Calculated properties

We ran GAM on a neutral palladium vacancy defect (Vac_Pd) (site 2 of 7) in Pd₁₃In₃ [Amm2, No. 38] (supercell of 32 atoms, under palladium-rich conditions) (remark: doubtful: it includes the strain energy of another functional's geometry) and found that its defect formation energy is 1.27 eV.

When a two-dimensional crystal of Nb₂RhS₆ [C2/m, No. 12] (layer number N = 1) is calculated with DFT (LDA) (remark: doubtful: it includes the strain energy of another functional's geometry), the energy of formation is -0.94 eV/atom.

We ran MACE-MPA-0 (machine-learned potential) on Ba₂Au₄SiGeS₄Se₄ [P2, No. 3] and found that its volume is 27.8 Å³/atom.

We ran MACE-MPA-0 (machine-learned potential) on phosphorus on the nitrogen site (P_N) in Fe₃PtN [R3̄m, No. 166] (site fraction 1/7) and found that its substitution energy is 1.69 eV.

When Ga substituting for As in Hf4IrAs [P4/mcc] (1 in 4) is calculated with PET-OMAD-S (machine-learned potential), the substitution energy is 0.56 eV.

When HfZrCN [P3m1, No. 156] is calculated with rev-vdW-DF2, the density of states within about 0.4 eV of the Fermi level is 0.235 states/eV per atom.

We ran rVV10 on Y₅ZrN₆ [C2/m, No. 12] and found that its density of states within about 0.4 eV of the Fermi level is 0.133 states/eV per atom.

When Sr₂CuF₈ [C2/m, No. 12] is calculated with DFT-HSE06, the net moment is 0.09 μB/atom.

When WRhPt [I4mm, No. 107] is calculated with PET-OMat-S (machine-learned potential) (remark: without LO-TO splitting), the top optical phonon is 215 cm-1.

We ran DFT-HSE06 on H substituting for O (site 3 of 6) in Ca7CuPt2O12 [C2] (1 in 24) (remark: doubtful) and found that its calculated widest gap near the Fermi level is 2.224 eV.

When A15 Ta₃Sn is calculated with MS-PBEl, the density of states within about 0.4 eV of the Fermi level is 0.972 states/eV per atom.

We ran DFT-r2SCAN on the ScTi₄Ir₅(1 1 0) surface [P4/mmm, No. 123] (6.2 Å thin film) and found that its surface energy is 2.23 J/m2.

When CoPdSi₄ [R3̄m, No. 166] is calculated with DFT-PBEsol, the density of states within about 0.2 eV of the Fermi level is 0.177 states/eV per atom.

When the MgAgCu₂(1 0 0) surface [I4̄m2, No. 119] (7.7 Å thin film) is calculated with DFT-HSE06, the work function is 3.93 eV.

When the Nb₂CN(112̄0) surface [P3m1, No. 156] (4.6 Å thin film) is calculated with HISS, the calculated band gap is 0.00 eV.

When the In₂AlP₃(1 1 0) surface [Cmc2₁, No. 36] (11.9 Å thin film) is calculated with r2SCAN+rVV10, the ionization energy is 5.66 eV.